Task: estimate the DFT (LDA) result for P substituting for S in VSSe [P63mc] (1 in 8) (remark: doubtful: it includes the strain energy of another functional's geometry).
Answer: substitution energy 1.56 eV